Calculated properties

orthorhombic Cd<sub>4</sub>PbSn<sub>3</sub>S<sub>8</sub> (space group Pmm2, no. 25) was studied in LDA (remark: doubtful: it includes the strain energy of another functional's geometry), where its energy of mixing ΔE<sub>mix</sub> (reference states: Pb<sub>5</sub>Sn<sub>3</sub>S<sub>8</sub> and Cd<sub>5</sub>Sn<sub>3</sub>S<sub>8</sub>, both in space group Pmm2) equals 4.359 meV per atom.